Simulation summary

[r2SCAN ΔSCF on r2SCAN+rVV10 geometries] (101) surface of α-cristobalite SiO2 with a single-silanol density of 4.9 nm⁻², C atom (in a molecule with no bond to the surface; bonded to 3 C and Ir) of intact adsorbed (1,5-cyclooctadiene)(ethylcyclopentadienyl)iridium, coverage 0.61 per nm² (remark: not checked against measurements): core-level C 1s binding-energy shift (relative to C bonded to 3 C and Ir in gaseous Ir(EtCp)(cod)) = 0.21 eV, initial-state part of the C 1s shift (relative to C bonded to 3 C and Ir in gaseous Ir(EtCp)(cod)) = 0.73 eV, final-state (screening) part of the C 1s shift (relative to C bonded to 3 C and Ir in gaseous Ir(EtCp)(cod)) = -0.52 eV